Mo(110)-(2×1) with 0.5 ML of O in threefold hollow sites, surface Mo atom (bonded to 2 O and 10 Mo, and to F of the adsorbate; 1.2 Å below the adsorbate-free surface's top heavy atom; one of 2 alike) beside reacted MoF6 (split into F4Mo (on Mo and O) and 2 × F (on Mo)), θ = 0.89 nm⁻² by r2SCAN ΔSCF on r2SCAN+rVV10 geometries (remark: its lab check passed, but had no case like this; other products may be lower) => core-level Mo 3d5/2 binding energy (from the Fermi level, calibrated to one measured line) 228.37 eV, core-level Mo 3d5/2 binding-energy shift (relative to the substrate's own line) 0.48 eV, initial-state part of the Mo 3d5/2 shift (relative to the substrate's own line) 0.59 eV, final-state (screening) part of the Mo 3d5/2 shift (relative to the substrate's own line) -0.11 eV